Simulation summary

Crystal  Symmetry  System  Method  Result
orthorhombic Ni8V3Nb  Immm, no. 71  +1% biaxial strain in the (001) plane  MS-PBEl  volume 12 Å³/atom
cubic AuCaSrP  F-43m, no. 216  -  HSE06 hybrid DFT  computed smallest direct gap 0.981 eV